Calculated properties

r²SCAN run on amorphous gallium zinc oxide with an atomic Ga:Zn ratio of 1:2, Zn atom (bonded to 4 O; to 3 O without the defect; 3.23 Å from the defect) at interstitial H (charge -1; as a hydroxyl; nearest metals Zn at 2.4 Å, Zn at 2.5 Å, Zn at 2.6 Å, Zn at 2.6 Å and Ga at 3.2 Å) (remark: not checked against measurements; a learned potential made the glass; metals trap two of the electrons, and in HSE06 such forms are almost never as stable as charge +1; includes a lasting rearrangement of the glass; without the cell's charged background, about 0.2 eV higher per unit of positive charge; with the core hole its sign may differ) finished: initial-state Zn 1s binding-energy shift (relative to its element's mean in the defect-free film) = 0.20 eV, initial-state Zn 1s binding-energy shift (relative to the same atom without the defect) = -0.39 eV
r²SCAN run on amorphous In-Zn oxide (In:Zn = 1:5), Zn atom (bonded to 3 O; to 4 O without the defect; 2.61 Å from the defect) at an O vacancy with one H 2.6 Å away (charge +1; as H on metal; the missing O was bonded to 1 In and 3 Zn; the metals nearest to the vacant site are Zn at 2.4 Å, Zn at 2.6 Å, Zn at 2.7 Å, In at 2.9 Å and Zn at 3.1 Å) (remark: not checked against measurements; a learned potential made the glass; includes a lasting rearrangement of the glass; without the cell's charged background, about 0.2 eV higher per unit of positive charge; with the core hole its sign may differ) finished: initial-state Zn 1s binding-energy shift (relative to its element's mean in the defect-free film) = 1.17 eV, initial-state Zn 1s binding-energy shift (relative to the same atom without the defect) = 1.04 eV
r²SCAN run on amorphous indium zinc oxide with an atomic In:Zn ratio of 2:1, Zn atom (bonded to 5 O; 2.53 Å from the defect) at interstitial H (charge -1; as a hydroxyl; nearest metals Zn at 2.4 Å, Zn at 2.5 Å, In at 2.7 Å, In at 2.8 Å and In at 3.0 Å) (remark: not checked against measurements; a learned potential made the glass; metals trap two of the electrons, and in HSE06 such forms are almost never as stable as charge +1; includes a lasting rearrangement of the glass; without the cell's charged background, about 0.2 eV higher per unit of positive charge; with the core hole its sign may differ) finished: initial-state Zn 1s binding-energy shift (relative to its element's mean in the defect-free film) = -0.61 eV, initial-state Zn 1s binding-energy shift (relative to the same atom without the defect) = -0.36 eV
r²SCAN run on amorphous mixed oxide of indium, gallium and zinc in the atomic proportions 1:4:1, Zn atom (bonded to 5 O; 3.93 Å from the defect) at interstitial H (charge +1; as a hydroxyl; nearest metals Zn at 2.5 Å, Ga at 2.5 Å, Ga at 2.6 Å, Zn at 2.6 Å and Ga at 2.7 Å) (remark: not checked against measurements; a learned potential made the glass; without the cell's charged background, about 0.2 eV higher per unit of positive charge; with the core hole its sign may differ) finished: initial-state Zn 1s binding-energy shift (relative to its element's mean in the defect-free film) = 0.37 eV, initial-state Zn 1s binding-energy shift (relative to the same atom without the defect) = 0.07 eV